Task: estimate the LAK on r²SCAN geometries result for a Ga atom (bonded to 4 O; 2.57 Å from the defect) at interstitial H (charge +1; as a hydroxyl; nearest metals Ga at 2.5 Å, Ga at 2.6 Å, In at 2.6 Å, In at 2.7 Å and In at 2.7 Å) in melt-quenched amorphous InGaZnO₄ (quench rate 3 K/ps) (remark: such values missed their lab check; a learned potential made the glass).
Answer: ⁷¹Ga NMR quadrupolar coupling parameter C_Q 10.9 MHz